* Na6BaHg2 in P4/mmm: r2SCAN meta-GGA unscreened Drude plasma frequency ħω_p 3.79 eV, smallest principal Drude plasma energy ħω_p 3.49 eV, energy of the lowest plasmon mode 6.80 eV, localized surface plasmon resonance quality factor −ε1/ε2 at 633 nm 4.0, solar absorptivity of the opaque material 16 %, light transmittance τv of a 10 nm layer 67 %